First-principles data

C (Fd-3m, #227), substitutional molybdenum (Mo<sub>C</sub>), charge +1, spin 1/2, about C2v symmetry, nucleus: C with 4 C at 1.54 to 1.56 Å, 2.94 Å from the atom with the most spin, mean of 4 alike; HSE06; isotropic ¹³C hyperfine coupling a 0.88 MHz; axial ¹³C hyperfine coupling b (A∥ = a + 2b) 0.78 MHz; net spin on the atom (in its Voronoi cell) 0.002 electrons
4H-SiC, pair made of a phosphorus dopant on a carbon site and a magnesium dopant on a silicon site (P<sub>C</sub>–Mg<sub>Si</sub>), 4H polytype, charge 0, spin 1/2, on the quasi-cubic site of C and the quasi-cubic site of Si, about Cs symmetry, nucleus: C with 3 Si at 1.81 to 1.82 Å and 1 Mg at 2.03 Å, 3.56 Å from the atom with the most spin, mean of 2 alike; PBEsol on HSE06 geometries; isotropic ¹³C hyperfine coupling a 3.42 MHz; axial ¹³C hyperfine coupling b (A∥ = a + 2b) 5.49 MHz; net spin on the atom (in its Voronoi cell) 0.056 electrons